Compound & Space group & Case & Method & Remark & top zone-centre optical mode [1/cm] \\
\hline
TiTeH$_2$ & R-3m, rhombohedral & - & r2SCAN+rVV10 & without LO-TO splitting & 1273 \\
BiInRb$_{2}$I$_{6}$ & R$\bar{3}$ & -3.6% biaxial strain in the (11-20) plane & DFT (PBEsol) & without LO-TO splitting & 116 \\
La$_2$CdSi & Pmmm, orthorhombic & - & DFT (PBEsol) & without LO-TO splitting & 252 \\
Co$_2$SiGe$_2$ & P-3m1, trigonal & - & HSE06 hybrid DFT & without LO-TO splitting & 325 \\
aluminum sulfide & Pbcn, orthorhombic & in the unit cell of Ga$_2$S$_3$ & MACE-MPA-0 (machine-learned potential) & doubtful: it relaxed to a cell whose proportions differ from the given one's by over 8%; without LO-TO splitting & 431 \\
AlZn$_3$ & R-3m, rhombohedral & +1.5% biaxial strain parallel to (0001) & HSE06 hybrid DFT & doubtful: differences from other cells or methods may come from unequal k-meshes, smearings or other settings; without LO-TO splitting & 280 \\
TiSi$_3$C$_4$ & P3m1, trigonal & pressure: 7.5 GPa & DFT (PBEsol) & without LO-TO splitting & 889 \\
Pt$_6$CuSb & Fm-3m, cubic & - & HSE06 hybrid DFT & without LO-TO splitting & 198 \\
TiNbN & P4/nmm, tetragonal & - & DFT (PBEsol) & without LO-TO splitting & 610 \\
LiSr$_2$NTe & P4/mmm, tetragonal & - & SevenNet-l3i5 (machine-learned potential) & without LO-TO splitting & 444 \\
InSbS$_3$ & Pmn2$_1$, orthorhombic & - & PET-OMAD-S+D3(BJ) (machine-learned potential) & without LO-TO splitting & 326 \\
Ta$_2$GaC & R3m, rhombohedral & - & r2SCAN meta-GGA & without LO-TO splitting & 660 \\
V$_2$Co$_3$Al & P4/mmm, tetragonal & - & r2SCAN meta-GGA & without LO-TO splitting & 350 \\
Li2SrOsO6 & Fm-3m & - & MACE-MPA-0 (machine-learned potential) & without LO-TO splitting & 882 \\
Ba$_2$MgB$_2$O$_6$ & R-3m, rhombohedral & - & DFT (PBEsol) & without LO-TO splitting & 1217 \\
Ca$_2$AlVO$_6$ & Fm-3m, cubic & - & DFT (PBEsol) & without LO-TO splitting & 870 \\